First-principles data

Formula; Case; Method; Remark; Highest filled level relative to the polar Pca21 phase's (aligned at the anions) [eV]; Lowest empty level relative to the polar Pca21 phase's (aligned at the anions) [eV]
antipolar orthorhombic Pbca Hf0.5Zr0.5O2 with cation fractions of 6.25% scandium and 6.25% phosphorus; zero external stress, random alloy modelled by one Hf14Zr14Sc2P2O64 SQS; HSE06 on r²SCAN+rVV10 geometries; not checked against measurements; 0.18; -0.13
antipolar orthorhombic Pbca ZrO2 with cation fractions of 3.12% germanium and 3.12% cerium; zero external stress, random alloy modelled by one Zr30GeCeO64 SQS; HSE06 on r²SCAN+rVV10 geometries; not checked against measurements; 0.03; 0.11
cation-anion co-doped HfO2 (Y on 6.25% of metal sites, H on 3.12% of anion sites) in the antipolar orthorhombic Pbca phase; zero external stress, random alloy modelled by one Hf30Y2O62H2 SQS; HSE06 on r²SCAN+rVV10 geometries; not checked against measurements; -0.09; -0.16
Li-doped, O-deficient tetragonal HfO2 (P42/nmc) with Li on 6.25% of cation sites and compensating vacancies on 4.69% of O sites; zero external stress, random alloy modelled by one Hf30Li2O61 SQS; HSE06 on r²SCAN+rVV10 geometries; "not checked against measurements; the tetragonal cell is distorted, and is tetragonal only on average"; 0.04; 0.23